DFT results

[r2SCAN+rVV10] isolated Ru adatom on a pseudomorphic Co monolayer on Rh(111) (remark: this method missed its lab check on metal adatoms; it's partly embedded in the top layer; functionals disagree on its spin; the added element's arrangement is assumed): energy change on adsorbing an isolated atom on the surface (negative if bound) = -5.290 eV
[r2SCAN] amorphous oxide with a metal composition of In:Ga:Zn = 1:1:2, O atom (bonded to 1 In and 3 Zn; to 1 In, 1 Ga and 2 Zn without the defect; 2.70 Å from the defect) at an O vacancy holding one H (charge +1; as H on metal; the missing O was bonded to 1 In, 1 Ga and 2 Zn; nearest metals Zn at 1.9 Å, Ga at 1.9 Å, In at 2.2 Å, Zn at 2.4 Å and In at 3.4 Å) (remark: such values missed their lab check; a learned potential made the glass): ¹⁷O NMR quadrupolar coupling parameter C_Q = 2.01 MHz, asymmetry η_Q of the quadrupole coupling tensor = 0.19
[PBE0-D3(BJ) on r2SCAN+rVV10 geometries] Si27C18O45H54 supercell representing low-k OSG (SiCOH) with 2 terminal methyls per 3 Si, one H2O molecule, most favorable site in one cell, center to nearest glass atom 2.75 Å before insertion, shortest contact after insertion 2.10 Å for H–O (remark: not checked against measurements; the glass is a bond-switching model): gas insertion energy E_ins (w.r.t. the free gas, negative for binding) = -0.54 eV
[r2SCAN] F on O's site in amorphous In-Zn oxide (In:Zn = 1:5), at an O site originally bonded to Zn at 1.98 Å, In at 2.09 Å, In at 2.10 Å, Fermi level at the conduction band minimum, against ½F2 and ½O2 (remark: a learned potential made the glass; not checked against measurements; one site in one model; in a larger cell the conduction band may take its electrons; includes a lasting rearrangement of the glass): defect formation energy, q = -1 = -0.39 eV
[LC-ωPBE-D3(BJ)/SMD//B3LYP-D4 with no outer waters] the aqueous equilibrium [Ru(H2O)6]³⁺ + CH3S⁻ ⇌ [Ru(CH3S)(H2O)5]²⁺ + H2O, ligand, in any protonation state: methanethiolate (remark: the same calculation in ωB97M-V/SMD missed its lab check; the method's mean absolute error on like measurements is 8.8 log units): log10 of the complex formation constant at 25 °C = 36.2
[HSE06 on r2SCAN geometries] cubic silicon (Si) [Fd-3m], substitutional B on the Si site at the 90° Shockley partial dislocation, Burgers vector 1/6⟨112⟩, line along ⟨110⟩, glide plane (111), core structure: glide set, with the double-period reconstruction, one defect per 15.4 Å of line (remark: the same calculation in r2SCAN missed its lab check): defect–dislocation binding energy at E_F = E_V + 0.09 eV, positive for attraction = 0.40 eV, defect–dislocation binding energy at E_F = E_V + 0.97 eV, positive for attraction = 0.40 eV
[transition-state theory on rev-vdW-DF2//r2SCAN+rVV10] bare ruthenium(0001), reaction Ru(chd)(CO)3 → Ru(chd)(CO)2* + CO* (Ru(chd)(CO)3 = tricarbonyl(1,3-cyclohexadiene)ruthenium) at a full inhibitor layer of ethanol (bound by EtOH → C2H5O* + ½ H2; 5.7 per nm²), 1.57 nm² supercell, gas pressure 10 Pa (remark: not checked against measurements; a spectator ligand has slipped on or left its metal; from a constrained structure, not a true saddle; the inhibitors move aside, over an unknown barrier; the top may be a constrained point on the way into the layer; with estimated vibrations): base-10 logarithm of the reverse rate coefficient in s⁻¹ at 250 °C = -6.7
[HSE06 on r2SCAN+rVV10 geometries] freestanding (110)-oriented ZrO2 thin film 8 cation layers thick, cut from the ferroelectric orthorhombic Pca2_1 phase, clean slab at -1.5% equibiaxial strain, polar axis along [001] (remark: this method missed its lab check; the k-mesh can miss a band edge): average bulk-referenced IP of the two surfaces = 6.78 eV
[PBEsol] tetragonal P42/nmc Hf0.5Zr0.5O2 with Si substituting 3.12% of the cations, stress-free, Zr16Hf15SiO64 SQS supercell, one configuration (remark: not checked against measurements): calculated E_gap (counting any defect levels) = 4.16 eV
[r2SCAN-D4//ωB97X-D3(BJ)] reaction TiHCl(g) + e⁻ → TiCl⁻(g) + H(g) (remark: not checked against measurements): 0 K thermochemical threshold energy = 1.80 eV
[PBEsol] polar orthorhombic (Pca21) ZrO2 with Se on 6.25% of the anion sites, stress-free, Zr32O60Se4 cell: orientationally averaged static dielectric constant, clamped cell = 29.9, low-frequency dielectric constant along [100], the long axis, at constant strain = 26.1, ε_b at fixed strain (static) = 29.0, ε_33^S (static, polar axis c) = 34.8
[PBE0-D3(BJ)] the gas-phase reaction Hf(OMe)4(C2H4) → Hf(OMe)4 + C2H4 (remark: a ligand is only loosely held): shortest Hf-C separation between the reactant's central atom and its leaving ligand = 3.585 Å, d_max(Hf-C) to the leaving ligand in the reactant = 3.591 Å, cumulative Wiberg-Mayer bond order of the leaving ligand to the remaining fragment = 0.04, net charge on the dissociating ligand in the undissociated reactant from Bader analysis = 0.01 e, unrelaxed electronic dissociation energy = 18 kJ/mol
[r2SCAN ΔSCF on r2SCAN+rVV10 geometries] α-cristobalite SiO2(101) surface with 4.9 single silanol groups per nm², O atom (in C6H19BHfN3O2; bonded to H and B; accepting an H bond from O) of the adsorbed product of the step B-O-H* + Hf(NMe2)4 → B-O-Hf(NMe2)3* + HNMe2 (earlier: BCl3 binds at O-H and loses Cl as HCl, then H2O replaces the grafted group's Cl with OH, releasing HCl (twice)), coverage 0.61 × 10¹⁴ cm⁻² (remark: its lab check passed, but had no case like this; the product may have lower forms): O 1s binding energy (referenced to the vacuum level of the adsorbate-free surface, calibrated to one measured line) = 538.84 eV, O 1s chemical shift referenced to the substrate's own O 1s line = 0.87 eV, initial-state term of ΔE_B(O 1s) relative to the substrate line = 0.36 eV, O 1s XPS shift due to final-state effects, measured from the substrate's own peak = 0.51 eV
[r2SCAN] a-GaZnO (Ga:Zn = 1:2), O atom (bonded to 4 Zn; 3.12 Å from the defect) at interstitial H (charge -1; as a hydroxyl; nearest metals Ga at 2.3 Å, Ga at 2.5 Å, Ga at 2.6 Å, Zn at 3.1 Å and Zn at 3.1 Å) (remark: such values missed their lab check; a learned potential made the glass; metals trap two of the electrons, and in HSE06 such forms are almost never as stable as charge +1): ¹⁷O NMR quadrupolar coupling parameter C_Q = 4.78 MHz, asymmetry η_Q of the quadrupole coupling tensor = 0.27
[PBEsol + Boltzmann transport with a constant mean free path] filled β-Mn-type Mo3Pt2N, r2SCAN lattice parameters and atomic positions (remark: not checked against measurements): orbital MR (B ⊥ I, Bλ = 100 T nm, three-axis average) = 3.9 %, orbital MR (B ⊥ I, Bλ = 1000 T nm, three-axis average) = 110 %, orbital Δρ/ρ (B ∥ I, three-axis average, Bℓ = 100 T nm) = 1.3 %, orbital Δρ/ρ (B ∥ I, three-axis average, Bℓ = 1000 T nm) = 18 %
[HSE06] baddeleyite-type hafnium oxide, Ti substitutional on Hf (TiHf), spin magnetic moments of 0 and 1 μB in charge states 0 and -1, respectively (remark: the host also self-traps holes; such barriers missed their lab check, and real ones can be far lower): classical hole capture barrier at charge -1 from the configuration coordinate diagram = 2.25 eV, Marcus barrier for valence-band hole capture by the -1 charge state = 1.80 eV
[r2SCAN] rutile MgF2 [P42/mnm], interstitial Cl: Bader charge of the Cl atom in charge state +1 = 0.32 e, Bader charge of the Cl atom in charge state -1 = -0.83 e
[rev-vdW-DF2] N–O bond cleavage in adsorbed NO on Mo(110), leaving N* and O* (remark: this method missed its lab check; no saddle was found on the path): E_max(proposed path) − E(adsorbed reactant) = 0.00 eV
[HSE06] 4H-silicon carbide, Ti substitutional on Si (TiSi), Wyckoff 2a site, 4-fold coordinated by C, mean neighbour distance 1.88 Å (remark: this method missed its lab check on levels): E_ZPL (hole capture, initial charge -1) = 2.95 eV, relaxation energy E_rel (hole capture, initial charge -1) = 0.42 eV, mean energy of the phonons coupled to hole capture by a centre of charge -1 = 91 meV, Huang–Rhys factor (lower bound) for hole capture in the -1 charge state = 4.6, ΔE_b (classical, nonradiative hole capture, q = -1) = 3.78 eV, emission peak energy for radiative hole capture in charge state -1 = 2.53 eV
[DD-r2SCAN] beta-silicon nitride, C in an interstitial position (C(i)), spin magnetic moments of 0 and 1 μB in charge states +2 and +1, respectively: configuration coordinate displacement ΔQ for the +2/+1 transition = 4.11 amu^½ Å, ΔR_max between charge states +2 and +1 = 0.54 Å
[scalar-relativistic ωB97M-V] an isolated pair of neutral Te and Re atoms, lowest electronic state found, head-on collision, by centre-of-mass energy (remark: not checked against measurements; lacks spin-orbit coupling, which matters here): closest-approach distance at 1 eV = 2.019 Å, closest-approach distance at 3 eV = 1.930 Å, closest-approach distance at 10 eV = 1.764 Å, closest-approach distance at 30 eV = 1.548 Å, closest-approach distance at 100 eV = 1.266 Å, closest-approach distance at 300 eV = 1.006 Å
[HSE06] an O vacancy near the interface of amorphous HfO2 on amorphous InGaZnO4, 0.5 Å into the amorphous InGaZnO4 from interface 2, total charge 0, reaction: the O vacancy + H2 → 2 H on its cations (remark: one path at one site in one model; the H2 is bound to the site; not checked against measurements): backward barrier = 0.71 eV
[r2SCAN+rVV10] CO* on diamond(100)-2×1 with singly H-terminated dimer atoms, non-dissociative adsorption, θ = 0.99 nm⁻²: shortest non-bonded adsorbate C to surface H distance = 2.80 Å, largest change in C-O bond length on adsorption = 0.001 Å
[RPBE//rev-vdW-DF2] HCN/C54-TiSi2(131) (Si/Ti-terminated, axis convention a < b < c) (remark: the same calculation in rev-vdW-DF2 missed its lab check on binding energies; the surface itself rearranges): adsorption free energy in the harmonic approximation at 200 °C and 10 Pa = -0.05 eV, adsorption free energy in the harmonic approximation at 300 °C and 10 Pa = 0.21 eV, adsorption free energy in the harmonic approximation at 400 °C and 10 Pa = 0.47 eV
[r2SCAN] monoclinic IGZO (InGaZnO4) [P2/m], vacancy–Li complex (VIn–LiZn), cation-ordered structure, In site coordinated by 6 O, average distance 2.19 Å, total magnetic moment 1 μB for q = -1 and 2 μB for q = -2, metastable configuration for q = -1 (remark: may be a broken-symmetry spin state; one charge is never the lowest (negative U); from an extrapolated curve; such values missed their lab check): E_rel (q = -1, from the q = -2 geometry) = 0.30 eV, Huang–Rhys factor S for relaxation in charge state -1 from the geometry of charge state -2 = 5.3
[PBEsol] Al-doped anatase TiO2 with 2 Al substituting for Ti and 1 oxygen vacancy per 8 formula units, lowest arrangement found, (001) film at 0% biaxial strain, space group P-1, the ideal anatase cell's axes a ≤ b, single domain at 0 K and fixed strain (remark: the same calculation in r2SCAN+rVV10 missed its lab check; the anatase cell is partly reconstructed): large-signal out-of-plane permittivity over ±1 MV/cm = 19.2, field-induced polarization perpendicular to the film at 1 MV/cm = 1.61 μC/cm2, out-of-plane energy storage density at 1 MV/cm = 0.80 J/cm³
[r2SCAN on a learned potential's geometries] an extra N atom in amorphous Ta2N, mean over cells (remark: a learned potential made the glass; too high, as those sites weren't relaxed in DFT): median energy of its other sites above the most stable = 2.08 eV
[r2SCAN+rVV10] TiC(001)/P4mm-BaTiO3(001)/TiC(001) capacitor under short-circuit boundary conditions, 16 cation planes thick, ending in TiO2 below and BaO above, rock-salt TiC strained to fit the film, abrupt single-domain model, polarized away from the top interface (remark: not checked against measurements; the electrode is strained by up to 8.2%; carriers spilled into the film in r2SCAN+rVV10, so barriers and fields reflect a pinned band edge, not the interface): out-of-plane polarization of the mid-film structure, evaluated at zero field = 33.8 μC/cm2
[transition-state theory on ωB97M(2)//PBE0-D3(BJ)] the gas-phase reaction ZrEt(OMe)3 → ZrH(OMe)3 + C2H4 (remark: not checked against measurements): log10 of the high-pressure-limit unimolecular rate constant k∞ in s⁻¹ at 200 °C = -3.1, log10 of the high-pressure-limit unimolecular rate constant k∞ in s⁻¹ at 300 °C = -0.4, log10 of the high-pressure-limit unimolecular rate constant k∞ in s⁻¹ at 400 °C = 1.6
[PBE0-D3(BJ)] gas-phase reaction VEt4 → VEt3 + Et: interatomic distance from vanadium to the carbon atom of the leaving ligand in the reactant = 2.013 Å, cumulative Wiberg-Mayer bond order of the leaving ligand to the remaining fragment = 0.86, relaxed bond stiffness (inverse compliance) of the bond being cleaved = 190 N/m, net charge on the dissociating ligand in the undissociated reactant from Bader analysis = -0.42 e, unrelaxed electronic dissociation energy = 261 kJ/mol
[ωB97M-V//ωB97X-D3(BJ)] gas-phase ion-pair formation e⁻ + GaMeF → GaMe⁺ + F⁻ + e⁻ (remark: not checked against measurements): 0 K thermochemical threshold energy = 8.45 eV
[r2SCAN on HSE06 geometries] sinoite (disilicon dinitride oxide), Cu substitutional on Si (CuSi), charge -1, spin 1, about C1 symmetry, nucleus: N with 2 Si at 1.67 Å and 1 Cu at 1.87 Å, 1.87 Å from the atom with the most spin (remark: in a test radical the isotropic part was over 25% off the all-electron value): ¹⁴N Fermi contact hyperfine constant = 9.28 MHz, dipolar hyperfine coupling T of ¹⁴N (A∥ = A_iso + 2T) = 4.90 MHz